Computed values

* SrVF₆ (R-3m): HSE computed VBM–CBM gap 3.23 eV
* LaRuCrSi₂ (I-4m2): HSE12s computed VBM–CBM gap 0.00 eV